First-principles data

Calculations on the tetragonal Na2FrAsS4 (100) surface (#121) (slab thickness = 14.4 Å) with r2SCAN meta-GGA yield an electron affinity (EA) of 3.46 eV. With r2SCAN meta-GGA, we obtain for monoclinic SnNbTaO6 (#8) a formation energy of -2.62 eV per atom. With DFT (PBEsol), we obtain for the orthorhombic Ru5Nb2Ta (100) surface (#55) (slab thickness = 13.5 Å) an electronic DOS in a window of about ±0.2 eV centered on the Fermi energy of 0.746 states/eV per atom. With DFT (PBEsol), we obtain for the orthorhombic Ti2Hf3C2N3 (010) surface (#44) (slab thickness = 4.5 Å) (remark: doubtful) an electronic DOS in a window of about ±0.2 eV centered on the Fermi energy of 0.353 states/eV per atom. Calculations on Sn substituting for Bi in Bi2MnNiO6 (P21/c) (1 in 8) with r2SCAN meta-GGA yield a net spin magnetic moment per cell of 21 μB and a largest local magnetic moment (spin contribution) of 3.439 μB. With HLE17, we obtain for orthorhombic Fe3CaO5 (#63) a magnetic moment of 1.56 μB per atom. With DFT (PBEsol), we obtain for the trigonal In3Ir2 (0001) surface (#164) (slab thickness = 5.5 Å) a surface energy σ of 1.18 J m⁻². Calculations on the tetragonal Mn4MoV5 (101) surface (#123) (slab thickness = 5.6 Å) with r2SCAN meta-GGA yield a surface energy σ of 3.58 J m⁻².